First-principles data

Compound, System, Functional, N(E) within ~0.4 eV of EF [states/eV per atom], Strain energy per atom [meV/atom], Average in-plane stress (tensile positive) [GPa]
312 MAX phase Ti3C2Ge, "+2.4% (0001) biaxial strain, out-of-plane dimension fixed", PBE, 0.337, 18.45, 9.588